First-principles data

Crystal; Method; Remark; Static dielectric constant
Si0.589C0.151N0.26:H glass (27 at.% H, density 2.279 g/cm³); r2SCAN; a learned potential made the glass; 8.526
Se-Te-As glass (25 at.% Te and 5 at.% As, balance Se); r2SCAN+rVV10; a learned potential made the glass; 16.7
amorphous As19Ge6Se75; r2SCAN; a learned potential made the glass; 9.940
aluminum silicon hafnium tantalum oxide glass (Si/(Al+Si+Hf+Ta) = 0.12, Hf/(Al+Si+Hf+Ta) = 0.09, Ta/(Al+Si+Hf+Ta) = 0.07); r2SCAN; a learned potential made the glass; 9.549
amorphous Sn53In31Al16 oxide; r2SCAN; a learned potential made the glass; 14.306
ITZO glass (In:Zn:Sn = 44:39:17); r2SCAN; a learned potential made the glass; 14.269
Si-Te-Sb glass (38 at.% Te and 22 at.% Sb, balance Si); r2SCAN; a learned potential made the glass; 16.831
niobium silicon tantalum oxide glass (Si/(Nb+Si+Ta) = 0.22, Ta/(Nb+Si+Ta) = 0.08); r2SCAN; a learned potential made the glass; 17.349
S-Se-As glass (9 at.% Se and 8 at.% As, balance S); r2SCAN; a learned potential made the glass; 5.305
Nb-doped Ta2O5 glass (11 cation % Nb); r2SCAN; a learned potential made the glass; 19.364
hafnium lanthanum scandium oxide glass (La/(Hf+La+Sc) = 0.33, Sc/(Hf+La+Sc) = 0.07); r2SCAN; a learned potential made the glass; 20.674
SiAlZrON glass (28.6 at.% Si, 6 at.% Al, 5.2 at.% Zr, 27.7 at.% O and 32.5 at.% N); r2SCAN; a learned potential made the glass; 9.387
indium magnesium oxide glass (In0.88Mg0.12O1.44); r2SCAN; a learned potential made the glass; 15.660
aluminum yttrium silicon oxide glass (Y/(Al+Y+Si) = 0.24, Si/(Al+Y+Si) = 0.22); r2SCAN; a learned potential made the glass; 9.263
Ge-S-Te glass (32 at.% S and 30 at.% Te, balance Ge); r2SCAN; a learned potential made the glass; 15.551
hafnium aluminum zirconium oxide glass (Al/(Hf+Al+Zr) = 0.22, Zr/(Hf+Al+Zr) = 0.12); r2SCAN; a learned potential made the glass; 16.343
Ge-S-Se glass (35 at.% S and 23 at.% Se, balance Ge); r2SCAN; a learned potential made the glass; 13.041
aluminum silicon oxide glass (Si/(Al+Si) = 0.34); r2SCAN; a learned potential made the glass; 7.084
silicon zirconium boron oxide glass (Zr/(Si+Zr+B) = 0.2, B/(Si+Zr+B) = 0.08); r2SCAN; a learned potential made the glass; 5.212
Te-Ge-Sb glass (14 at.% Ge and 11 at.% Sb, balance Te); r2SCAN; a learned potential made the glass; 37.869
Ti-Si-Ge-O glass (cation ratio Ti:Si:Ge = 38:34:28); r2SCAN; a learned potential made the glass; 7.969
tantalum magnesium silicon hafnium oxide glass (Mg/(Ta+Mg+Si+Hf) = 0.29, Si/(Ta+Mg+Si+Hf) = 0.12, Hf/(Ta+Mg+Si+Hf) = 0.08); r2SCAN; a learned potential made the glass; 14.209
indium aluminum tin oxide glass (Al/(In+Al+Sn) = 0.39, Sn/(In+Al+Sn) = 0.21); r2SCAN; a learned potential made the glass; 13.104
amorphous Ge32As7Se61; r2SCAN; a learned potential made the glass; 10.196
amorphous Ge26Se74; r2SCAN; a learned potential made the glass; 7.963
amorphous Ge20Si16Sb7Se57; r2SCAN; a learned potential made the glass; 12.376
tantalum titanium bismuth oxide glass (Ti/(Ta+Ti+Bi) = 0.22, Bi/(Ta+Ti+Bi) = 0.05); r2SCAN; a learned potential made the glass; 20.944
hafnium lanthanum zirconium oxide glass (La/(Hf+La+Zr) = 0.39, Zr/(Hf+La+Zr) = 0.06); r2SCAN; a learned potential made the glass; 22.311
aluminum titanium oxide glass (Ti/(Al+Ti) = 0.26); r2SCAN; a learned potential made the glass; 12.344
amorphous In67Sn28Zn5 oxide; r2SCAN; a learned potential made the glass; 16.657
Se-As-Te glass (23 at.% As and 16 at.% Te, balance Se); r2SCAN+rVV10; a learned potential made the glass; 14.2
aluminum zirconium oxide glass (Zr/(Al+Zr) = 0.38); r2SCAN; a learned potential made the glass; 13.860